* ordered In0.5Al0.5As [P3m1]: DFT-HSE06 volume per atom 25.5 Å³ per atom
* Sr3Nb2O8 [R-3m]: DFT-r2SCAN hole effective mass m_h* harmonically averaged over directions 2.235 m0
* BiAs3Se6 [P21/m], +1.5% biaxial strain in the (001) plane: PET-MAD-S 1.6 (machine-learned potential) volume per atom 27.6 Å³ per atom
* PuZn2 [P6/mmm]: DFT-PBEsol D_calc 11.76 g cm⁻³, average nearest-neighbor distance 2.732 Å, lattice parameter along the a axis 4.649 Å, lattice parameter c 2.828 Å, average of the 3 shortest interatomic distances from the Zn site 2.684 Å; vs observed: PuZn2 (Cu2Mg type, Fd-3m): density = 10.54 g/cm³ (from X-ray cell)
* LiAgC2 [P-6m2]: DFT-r2SCAN bulk modulus B_0 44 GPa
* RbLiGeF6 [P312]: WC calculated band-gap energy 6.25 eV
* In6WO12 [R-3], -0.75% biaxial strain in the (11-20) plane: DFT-PBEsol calculated direct band gap 2.130 eV
* CdN4H8Cl2 [C2/m]: DFT-HSE06 volume per atom 10.8 Å³ per atom
* Nb2TaSiGe5 [C2], -2.4% biaxial strain in the (001) plane: r2SCAN+SOC DOS near E_F (about ±0.2 eV) 0.374 states/eV per atom
* Pt2Co2GeSi3 [Pm], +3.6% shear strain between [001] and [010]: r2SCAN+rVV10 calculated band-gap energy 0.00 eV
* Ge2Mg2SeTe3 [P3m1]: DFT (LDA) calculated band-gap energy 0.00 eV
* NaLiZnS2 [I-4m2]: RPA@r2SCAN (remark: doubtful: it includes the strain energy of another functional's geometry) E_form -1.27 eV/atom
* Ba2IrScO6 [Fm-3m]: PET-OMat-S (machine-learned potential) Hill shear modulus 84.84 GPa, aggregate Young's modulus Y (VRH) 213.5 GPa, second-order elastic constant C11 268.7 GPa, second-order elastic constant C12 86.17 GPa, second-order elastic constant C44 80.81 GPa, VRH Poisson's ratio 0.258
* Fe3PtNi12 [P4/mmm]: PET-OMat-S (machine-learned potential) lowest optical phonon frequency at Γ (imaginary shown as negative) 76.40 cm⁻¹
* ordered Sn0.4Si0.2Ge0.4 [Cm]: PET-OMAD-S (machine-learned potential) Hill shear modulus 26.23 GPa, aggregate Young's modulus Y (VRH) 67.78 GPa, VRH Poisson's ratio 0.292, H_V (empirical estimate) 3.961 GPa, polycrystalline longitudinal sound velocity 4.162 km s⁻¹, polycrystalline transverse sound velocity 2.256 km s⁻¹
* PtAlIn [P4/nmm], +1.5% uniaxial strain along [100]: DFT-HSE06 volume per atom 19.5 Å³ per atom
* Ba2Bi2O7 [C2/m]: DFT-r2SCAN lattice parameter along the a axis 7.340 Å, lattice constant b 11.43 Å, lattice parameter c 5.850 Å, D_calc 5.598 g cm⁻³, average nearest-neighbor distance 2.111 Å, conventional-cell β 103.4 deg
* La9Fe2Sn3 [P-3m1]: DFT-r2SCAN E_form -0.43 eV/atom
* gamma-MoC [P-6m2]: DFT-PBEsol DOS near E_F (about ±0.2 eV) 0.211 states/eV per atom, average electron speed at the Fermi level 5.693 10⁵ m/s
* Ag2Cu3 [R-3m]: HSEsol DOS near E_F (about ±0.2 eV) 0.231 states/eV per atom
* Mg4Pd3Zn [R-3m]: DFT-r2SCAN volume per atom 16.1 Å³ per atom
* Zr2RuGe2 [P4/mbm], +0.5% uniaxial strain along [110]: r2SCAN+SOC DOS near E_F (about ±0.2 eV) 0.311 states/eV per atom, strain energy 0.346 meV/atom, σ (uniaxial, tension positive) 1.298 GPa
* Nb4Al3Mo2 [P-3m1]: DFT-HSE06 lowest optical phonon frequency at Γ (imaginary shown as negative) 89.07 cm⁻¹
* Na3LaCl6 [R3]: DFT-HSE06 calculated direct band gap 6.786 eV
* SrSe4 [C2/c]: MS-PBEl electron effective mass 0.30 m0
* SrCuNiP2 [C2]: optPBE-vdW DOS near E_F (about ±0.4 eV) 0.349 states/eV per atom
* LaHfSbO6 [P312], +0.5% biaxial strain in the (11-20) plane: DFT-PBEsol volume per atom 14.3 Å³ per atom
* CoRhCl6 [R-3], at 12 GPa: DFT-HSE06 calculated direct band gap 1.730 eV, maximum atom-resolved spin moment 0.000 μB
* AlW5 [C2/m]: DFT-r2SCAN D_calc 16.67 g cm⁻³, average nearest-neighbor distance 2.701 Å, lattice parameter along the a axis 9.899 Å, lattice constant b 3.161 Å, lattice parameter c 6.367 Å, conventional-cell β 108.9 deg
* Cu2Ga2Sn [P-3m1], on the lattice of Rh2Ga2Sn: DFT-r2SCAN DOS near E_F (about ±0.2 eV) 0.323 states/eV per atom
* C2H6N10S2 [P-1]: DFT-r2SCAN electron effective mass 2.69 m0
* BaSnCuSe3 [P21/m], +2% biaxial strain in the (010) plane: MACE-MPA-0 (machine-learned potential) volume per atom 29.2 Å³ per atom